Computed values

At the r²SCAN+rVV10 level, Ga3RuSm3 [C2/m, no. 12] (remark: 4f moments left out; the magnetic order is undecided) shows a net moment of 0.09 μB/atom.
According to r2SCAN, sillimanite (Al2SiO5) [Pnma] has a net moment of 0.00 μB/atom.
At the r²SCAN+D4 level, ZrCu2Cl6 [P1, no. 1] shows a net moment of 0.00 μB/atom.
At the PBEsol level, ε-SnAg3 [Pmmn, no. 59] shows a net moment of 0.00 μB/atom.
According to r²SCAN+rVV10, Mo2Te3Se [P3m1] has a net moment of 0.00 μB/atom.
At the r2SCAN level, Ta3Sc2Ge4 [Pnma, no. 62] shows a net moment of 0.00 μB/atom.
At the HSE06 level, antifluorite Rb2Se [Fm-3m] shows a net moment of 0.00 μB/atom.
According to vdW-DF3-opt2, cubic GeTe has a net moment of 0.00 μB/atom.
According to r2SCAN, CrIr2Zn [P4/mmm] has a net moment of 0.00 μB/atom.
According to r2SCAN, YMoN2 [Pnma] has a net moment of 0.00 μB/atom.
At the r²SCAN+U level, Mn16Si15O48C [P1, no. 1] shows a net moment of 0.00 μB/atom.
At the optB86b-vdW level, Ta2Se [P-3m1, no. 164] shows a net moment of 0.00 μB/atom.
At the r2SCAN level, Pd2YSi [Pnma, no. 62] shows a net moment of 0.00 μB/atom.
According to HSE06, Li2SiS3 [Cmc21, no. 36] has a net moment of 0.00 μB/atom.
According to r2SCAN, Zr8N5 [P-4m2, no. 115] has a net moment of 0.00 μB/atom.
At the r2SCAN level, PbBiO(AsO4) [P-1] shows a net moment of 0.00 μB/atom.
At the r²SCAN+rVV10 level, HgAg2SiSe2S2 [C2, no. 5] shows a net moment of 0.00 μB/atom.
At the r2SCAN level, AgZnPO4 [P21/c] shows a net moment of 0.00 μB/atom.
At the r²SCAN+rVV10 level, TlKCO3 [C2/c, no. 15] shows a net moment of 0.00 μB/atom.
According to r2SCAN, Zn2CdTe3 [Cc, no. 9] has a net moment of 0.00 μB/atom.
According to r2SCAN, Pb3Zr5As [P63/mcm, no. 193] has a net moment of 0.00 μB/atom.
According to r²SCAN+rVV10, ZnIO4H [Cc, no. 9] has a net moment of 0.00 μB/atom.
At the r2SCAN level, IrCu8Ag16P7Se32 [P1, no. 1] shows a net moment of 0.00 μB/atom.
At the r²SCAN+rVV10 level, Ni3Gd2Si [R-3m, no. 166] (remark: the magnetic order is undecided) shows a net moment of 0.00 μB/atom.